Calculated properties

At the HSE06 level, HgK<sub>4</sub>Sb<sub>2</sub> (space group R-3m) shows a calculated E<sub>gap</sub> of 1.52 eV.
According to r2SCAN+rVV10, Tl2MnNp2Se6 (space group C2/m) has a calculated E<sub>gap</sub> of 0.65 eV.
At the HSE06 level, Ba<sub>4</sub>Cu<sub>2</sub>O<sub>9</sub>Sm<sub>2</sub> (space group P-4n2) (remark: 4f levels left out) shows a calculated E<sub>gap</sub> of 3.63 eV.
According to HSE06, Bi<sub>6</sub>O<sub>15</sub>P<sub>2</sub>Zn (space group C2) has a calculated E<sub>gap</sub> of 4.06 eV.
At the HSE06 level, Cs<sub>4</sub>Se<sub>8</sub>SmTb<sub>3</sub> (space group R-3m) (remark: 4f levels left out) shows a calculated E<sub>gap</sub> of 2.55 eV.
At the HSE06 level, AuF<sub>6</sub>Pd<sub>2</sub> (space group C2/m) shows a calculated E<sub>gap</sub> of 2.01 eV.
According to HSE06, GeLaS<sub>3</sub> (space group P2<sub>1</sub>/c) has a calculated E<sub>gap</sub> of 2.90 eV.
At the HSE06 level, Cs2RhAgH6 (space group P-3m1) shows a calculated E<sub>gap</sub> of 3.72 eV.